{"compound": "Cl8NaPb2Pu", "space_group": "P2/m", "method": "r²SCAN+rVV10", "m_e* [m0]": 10.00}